With BEEF-vdW, we obtain for Ga2Ti6C (P4/mmm) a formation energy per atom of -0.47 eV/atom.

Calculations on delta-SnAu (uniaxial [0001] strain of +1.5%, laterally clamped) with LAK yield an electronic density of states near the Fermi level (within about 0.2 eV) of 0.340 states/eV per atom, a Fermi velocity averaged over the Fermi surface of 11.81 10⁵ m/s and a tension-positive uniaxial stress of 1.253 GPa.